Calculated properties

Task: estimate the RPBE result for Zr4Mn3Fe3Co2 [P-6m2] (compare: elements).
Answer: volume in RPBE 15.06 Å³ per atom, formation energy in RPBE -0.238 eV per atom and largest moment on an atom in RPBE 2.18 μB

Q: What does r2SCAN give for lead metaborate [P2/c, monoclinic]?
A: The bulk modulus is 57 GPa.

Q: What does r2SCANh give for Sn16NiMg15P32 [P-4, tetragonal] (remark: the magnetic order is undecided)?
A: The largest atomic moment is 1.18 μB and the magnetisation is 0.01 T.

Q: What does r2SCAN give for Sn2HfO6 [Pmmm, orthorhombic]?
A: The density is 7.70 g/cm³, the energy above competing phases is 17 meV/atom and the cohesive energy is 5.82 eV/atom.

Q: What does r2SCAN+rVV10 give for Mo3W4NiS14 [R3, rhombohedral]?
A: The calculated band gap is 0.81 eV.

Q: What does r2SCAN give for Ta4WGeB2 [I4/mcm]?
A: The formation energy is -0.66 eV per atom.

Q: What does r2SCAN give for Pt9Ni5Co4 [Cmmm, orthorhombic]?
A: The formation energy is -0.12 eV per atom.

Task: estimate the HSE06 with spin-orbit coupling where it matters, at 300 K result for AgGePH3I3 [Cc, monoclinic] (carriers: holes).
Answer: density-of-states mass of the holes in HSE06 0.60 mₑ

Task: estimate the HSE06 result for Zn3Mg9GeSe13 [R3, rhombohedral].
Answer: calculated least direct gap 2.36 eV

Q: What does HSE06 give for TaNd2LaO7 [Pnma, orthorhombic] (remark: 4f levels left out)?
A: The calculated band gap is 5.18 eV.

Q: What does r2SCAN give for Sc6NiS5 [C2/m, monoclinic]?
A: The net magnetic moment is 0.00 μB per atom.

Q: What does HSE06 give for Ti2Sc2LiN5 [P-1, triclinic]?
A: The volume is 10.1 Å³ per atom.